Simulation summary

Within BEEF-vdW, HfCo2Au [P4/mmm] is found to have a net magnetization of 0.22 μB/atom.